{"formula": "La4As2Cl3", "sg": "P-3m1", "xc": "r2SCAN+rVV10", "interband ε2 (3 eV)": 3.8, "interband ε2 (5 eV)": 3.6}
{"formula": "Ca2NiSi3", "sg": "Fmmm", "xc": "r2SCAN", "interband ε2 (0.5 eV)": 45, "interband ε2 (0.75 eV)": 27, "interband ε2 (1 eV)": 12, "interband ε2 (1.25 eV)": 8.9, "interband ε2 (1.5 eV)": 11, "interband ε2 (2 eV)": 12}